First-principles data

The reaction Si-F + H2 → Si-H + HF of one molecule with one Si-F bond in FSG (SiOF) with 7 at.% F (modeled as Si36F8O68) (at one 1.58 Å bond picked for a low product, with the attacked Si bonded to 1 F and 3 O, and the leaving F to 1 Si, with the molecule beside it, before it reacts) was studied in r²SCAN+rVV10 (remark: the glass is a bond-switching model), where its distance from the attacked Si to the leaving F equals 1.58 Å, its distance from the attacked Si to the molecule's attacking H equals 3.99 Å, its distance from the molecule's attacking H to the transferred H equals 0.74 Å and its distance from the leaving F to the transferred H equals 3.09 Å.